First-principles data

crystal, system, functional, remark, ¹⁷O C_Q [MHz], quadrupolar asymmetry
a-InGaZnO4 at a low density of 5.53 g/cm³, "O atom (bonded to 2 In and 1 Ga; 2.93 Å from the defect) at an O vacancy (charge +2; the missing O was bonded to 1 In and 3 Zn; nearest metals Zn at 2.1 Å, In at 2.2 Å, Zn at 2.7 Å, Zn at 2.8 Å and Ga at 3.3 Å)", r²SCAN, such values missed their lab check; a learned potential made the glass, 5.34, 0.34